DFT results

At the LAK on r²SCAN geometries level, a Ga atom (bonded to 4 O; 3.79 Å from the defect) at an O vacancy holding one H (charge -1; as H on metal; the missing O was bonded to 2 In, 1 Ga and 1 Zn; nearest metals Ga at 1.8 Å, Zn at 1.9 Å, In at 2.3 Å, In at 3.5 Å and In at 3.6 Å) in amorphous phase of InGaZnO4 (270 K/ps quench) (remark: such values missed their lab check; a learned potential made the glass; metals trap two of the electrons, and in HSE06 such forms are almost never as stable as charge +1; includes a lasting rearrangement of the glass) shows a ⁷¹Ga QCC (C_Q) of 16.0 MHz.